Computed values

Bi1 Sb3 Se1 Te5 [Imm2]; SevenNet-0 (machine-learned potential); highest Gamma-point phonon wavenumber of the calculated cell 128.8 cm⁻¹